formula & system & theory & remark & screening function at an interatomic distance of 1 Å & screening function at an interatomic distance of 1.1 Å & screening function at an interatomic distance of 1.2 Å & screening function at an interatomic distance of 1.3 Å & screening function at an interatomic distance of 1.4 Å & screening function at an interatomic distance of 1.5 Å \\
\hline
an isolated pair of neutral C and Sn atoms & lowest electronic state found, the interaction energy over the bare nuclei's repulsion & scalar-relativistic r²SCAN & not checked against measurements & 0.0113 & 0.00778 & 0.00513 & 0.00314 & 0.00168 & 0.000633 \\